Simulation summary

At the DFT (r2SCAN) level, scheelite-type NaReO4 (001) (5.8 Å thick) shows a VBM depth below vacuum of 8.38 eV.
At the DFT (LDA) level, Al2SbAs in P-4m2 shows a mean atomic volume of 25.2 Å3/atom.